Calculated properties

When tetragonal palladium aluminum iodide (Pd₅AlI₂) [#139] is calculated with rev-vdW-DF2, the net magnetic moment is 0.00 μB per atom. When ScPS4 [C2/m] is calculated with r2SCAN+D4, the net magnetic moment is 0.00 μB per atom. When triclinic Tl₂GeSe₃ [#2] is calculated with r2SCAN+rVV10, the net magnetic moment is 0.00 μB per atom. When FeP3 [Pnma] is calculated with r2SCAN meta-GGA, the net magnetic moment is 0.00 μB per atom. When half-Heusler MgNaP is calculated with r2SCAN+rVV10, the net magnetic moment is 0.00 μB per atom. When RbNaP3 [Fmmm] is calculated with r2SCAN meta-GGA, the net magnetic moment is 0.00 μB per atom. When trigonal lead gallium iodide (Pb₂GaI₅) [#156] is calculated with rev-vdW-DF2, the net magnetic moment is 0.00 μB per atom. We ran r2SCAN+rVV10 on tetragonal RbAu₄In₂ intermetallic [#140] and found that its net magnetic moment is 0.00 μB per atom. When monoclinic aluminium selenide (Al₂Se₃) [#9] is calculated with r2SCAN+rVV10, the net magnetic moment is 0.00 μB per atom. When Er2NiGe6 [Amm2] is calculated with r2SCAN meta-GGA (remark: 4f moments left out), the net magnetic moment is 0.00 μB per atom. When monoclinic cesium bismuth copper bromide (Cs₂BiCuBr₆) [#8] is calculated with r2SCAN meta-GGA, the net magnetic moment is 0.00 μB per atom. When tetragonal Na₂Au intermetallic [#140] is calculated with r2SCAN meta-GGA, the net magnetic moment is 0.00 μB per atom.